First-principles data

Crystal; Symmetry; System; Functional; Remark; Result
Ru; P6₃/mmc, hexagonal; pair of substitutional aluminum (replacing ruthenium) and interstitial oxygen atoms, separated by 3.15 Å, 2 host atoms adjacent to both, 4 Ru around O, 96-site supercell; DFT (r2SCAN); "not checked against measurements; may not be converged with the k-mesh"; binding energy of the complex (positive if association is favoured) 0.043 eV
Co; Fm-3m, cubic; interstitial N-N pair, 108-atom host supercell; DFT (r2SCAN); "not checked against measurements; r2SCAN overstates cobalt's moment"; E_bind for the most energetically favourable geometry found (positive if bound) 0.207 eV
Al; Fm-3m, cubic; Cu on one Al site paired with S displaced from the center of a second, vacant Al site, supercell of 108 sites, pair distance 5.08 Å, ideal sites 4.88 Å apart, no shared host neighbours, S with 3 neighbouring Al; PBEsol on rescaled r2SCAN geometries; "the same calculation in r2SCAN missed its lab check on indium's pairs in Cu and Ag; may include binding to the vacancy beside S; may not be converged with the k-mesh"; binding energy of the complex (positive if association is favoured) 0.023 eV
Mo; Im-3m, cubic; B-O interstitial pair, separated by 2.92 Å, 1 host atom adjacent to both, 6 Mo around B, 5 Mo around O, 108-site supercell; DFT (r2SCAN); "not checked against measurements; the interaction reaches far, so further shells and periodic images may matter"; binding energy of the complex (positive if association is favoured) 0.509 eV